YOI in R-3m, #166, +1.2% biaxial strain in the (0001) plane / v2-sregTM / calculated direct gap E_g,dir: 2.483 eV
C4H4N8O2 in P2_1/c, #14, +1.2% uniaxial strain along [001] / vdW-DF2 / calculated direct gap E_g,dir: 2.352 eV